Simulation summary

Task: estimate the ωB97X-D3(BJ) result for gaseous ScO(OH) (name: hydroxooxoscandium).
Answer: minimum Sc–O distance between central atom and ligand 1.679 Å, maximum Sc–O distance (central atom to ligand) 1.927 Å and angle between two Sc–O bonds 126 degrees